First-principles data

RPBE//rev-vdW-DF2 predicts that CH₃CN on Ni/Si-terminated NiSi(111) (remark: the same calculation in rev-vdW-DF2 missed its lab check on binding energies) has a harmonic Gibbs free energy of adsorption at 10 Pa and 200 °C of 0.48 eV, a harmonic Gibbs free energy of adsorption at 10 Pa and 300 °C of 0.75 eV and a harmonic Gibbs free energy of adsorption at 10 Pa and 400 °C of 1.03 eV.
r2SCAN+rVV10//rev-vdW-DF2 predicts that MoCl4 adsorbed on Si-terminated tetragonal MoSi2(112) (remark: the same calculation in rev-vdW-DF2 missed its lab check on binding energies) has a harmonic Gibbs free energy of adsorption at 10 Pa and 200 °C of -1.32 eV, a harmonic Gibbs free energy of adsorption at 10 Pa and 300 °C of -1.04 eV and a harmonic Gibbs free energy of adsorption at 10 Pa and 400 °C of -0.77 eV.
rev-vdW-DF2 gives CH₃CH(CH₃)NCHCHNC(CH₂)CH₃ on Al/Ni-terminated NiAl(110) (remark: this method missed its lab check on binding energies) a harmonic Gibbs free energy of adsorption at 10 Pa and 200 °C of -0.90 eV, a harmonic Gibbs free energy of adsorption at 10 Pa and 300 °C of -0.56 eV and a harmonic Gibbs free energy of adsorption at 10 Pa and 400 °C of -0.22 eV.
r2SCAN+rVV10//rev-vdW-DF2 gives cyclo[C(CH3)CH2CH2CH2CH2CH] adsorbed on Mo(110) (remark: the same calculation in rev-vdW-DF2 missed its lab check on binding energies) a harmonic Gibbs free energy of adsorption at 10 Pa and 200 °C of -0.46 eV, a harmonic Gibbs free energy of adsorption at 10 Pa and 300 °C of -0.17 eV and a harmonic Gibbs free energy of adsorption at 10 Pa and 400 °C of 0.12 eV.
optB88-vdW//rev-vdW-DF2 gives CF₂O on Ir(111) (remark: the same calculation in rev-vdW-DF2 missed its lab check on binding energies) a harmonic Gibbs free energy of adsorption at 10 Pa and 200 °C of 0.81 eV, a harmonic Gibbs free energy of adsorption at 10 Pa and 300 °C of 1.08 eV and a harmonic Gibbs free energy of adsorption at 10 Pa and 400 °C of 1.34 eV.
optB88-vdW//rev-vdW-DF2 predicts that SiO on Ru(101̄5) (remark: the same calculation in rev-vdW-DF2 missed its lab check on binding energies) has a harmonic Gibbs free energy of adsorption at 10 Pa and 200 °C of -2.76 eV, a harmonic Gibbs free energy of adsorption at 10 Pa and 300 °C of -2.51 eV and a harmonic Gibbs free energy of adsorption at 10 Pa and 400 °C of -2.26 eV.
RPBE//rev-vdW-DF2 predicts that CH₃NC(CH₃)NCH₂ on Ni-terminated δ-Ni₂Si(100), indexed with b < a < c (remark: the same calculation in rev-vdW-DF2 missed its lab check on binding energies) has a harmonic Gibbs free energy of adsorption at 10 Pa and 200 °C of 0.00 eV, a harmonic Gibbs free energy of adsorption at 10 Pa and 300 °C of 0.30 eV and a harmonic Gibbs free energy of adsorption at 10 Pa and 400 °C of 0.59 eV.
rev-vdW-DF2 gives SiHI₃* on Si-terminated CoSi₂(111) (remark: this method missed its lab check on binding energies) a harmonic Gibbs free energy of adsorption at 10 Pa and 200 °C of 0.69 eV, a harmonic Gibbs free energy of adsorption at 10 Pa and 300 °C of 0.96 eV and a harmonic Gibbs free energy of adsorption at 10 Pa and 400 °C of 1.22 eV.
rev-vdW-DF2 predicts that MoI₄* on Si-terminated Mo₅Si₃(110) (remark: this method missed its lab check on binding energies; some starts fell apart, so it may be short-lived) has a harmonic Gibbs free energy of adsorption at 10 Pa and 200 °C of -2.19 eV, a harmonic Gibbs free energy of adsorption at 10 Pa and 300 °C of -1.89 eV and a harmonic Gibbs free energy of adsorption at 10 Pa and 400 °C of -1.59 eV.
r2SCAN+rVV10//rev-vdW-DF2 predicts that SiCl₂* on Si-terminated C54-TiSi₂(111) (remark: the same calculation in rev-vdW-DF2 missed its lab check on binding energies) has a harmonic Gibbs free energy of adsorption at 10 Pa and 200 °C of -0.93 eV, a harmonic Gibbs free energy of adsorption at 10 Pa and 300 °C of -0.67 eV and a harmonic Gibbs free energy of adsorption at 10 Pa and 400 °C of -0.42 eV.
r2SCAN+rVV10//rev-vdW-DF2 gives H₂* on Si-terminated Mo₃Si(110) (remark: the same calculation in rev-vdW-DF2 missed its lab check on binding energies) a harmonic Gibbs free energy of adsorption at 10 Pa and 200 °C of 0.58 eV, a harmonic Gibbs free energy of adsorption at 10 Pa and 300 °C of 0.78 eV and a harmonic Gibbs free energy of adsorption at 10 Pa and 400 °C of 0.98 eV.
r2SCAN+rVV10//rev-vdW-DF2 predicts that SiI₂ on Cu(111) (remark: the same calculation in rev-vdW-DF2 missed its lab check on binding energies; some starts fell apart, so it may be short-lived) has a harmonic Gibbs free energy of adsorption at 10 Pa and 200 °C of -1.48 eV, a harmonic Gibbs free energy of adsorption at 10 Pa and 300 °C of -1.22 eV and a harmonic Gibbs free energy of adsorption at 10 Pa and 400 °C of -0.96 eV.
rev-vdW-DF2 predicts that CH₃C(CH₃)O on Rh(111) (remark: this method missed its lab check on binding energies) has a harmonic Gibbs free energy of adsorption at 10 Pa and 200 °C of 0.48 eV, a harmonic Gibbs free energy of adsorption at 10 Pa and 300 °C of 0.76 eV and a harmonic Gibbs free energy of adsorption at 10 Pa and 400 °C of 1.05 eV.
RPBE//rev-vdW-DF2 predicts that HF/γ-TiAl(110) (Al-terminated) (remark: the same calculation in rev-vdW-DF2 missed its lab check on binding energies; some starts fell apart, so it may be short-lived) has a harmonic Gibbs free energy of adsorption at 10 Pa and 200 °C of 0.76 eV, a harmonic Gibbs free energy of adsorption at 10 Pa and 300 °C of 0.94 eV and a harmonic Gibbs free energy of adsorption at 10 Pa and 400 °C of 1.12 eV.
r2SCAN+rVV10//rev-vdW-DF2 gives cyclo[CH₂CH₂CH₂CH₂CH₂CH₂] adsorbed on WSi₂(112), tetragonal polymorph, Si-terminated (remark: the same calculation in rev-vdW-DF2 missed its lab check on binding energies) a harmonic Gibbs free energy of adsorption at 10 Pa and 200 °C of 0.64 eV, a harmonic Gibbs free energy of adsorption at 10 Pa and 300 °C of 0.86 eV and a harmonic Gibbs free energy of adsorption at 10 Pa and 400 °C of 1.08 eV.
optB88-vdW//rev-vdW-DF2 gives H₂O* on Al-terminated RuAl(100) (remark: the same calculation in rev-vdW-DF2 missed its lab check on binding energies) a harmonic Gibbs free energy of adsorption at 10 Pa and 200 °C of 0.50 eV, a harmonic Gibbs free energy of adsorption at 10 Pa and 300 °C of 0.71 eV and a harmonic Gibbs free energy of adsorption at 10 Pa and 400 °C of 0.93 eV.